Compound; Space group; Theory; Highest zone-centre vibration of the computed cell [cm⁻¹]
diamond cubic Si; Fd-3m; r²SCAN; 518.5
B2NAs; No. 156; PBE; 938.3